Computed values

Formula & Theory & ΔE vs. initial structure [eV] \\
\hline
bulk Si + 1 As − 2 Si (config. 804703) & PBEsol & -0.16 \\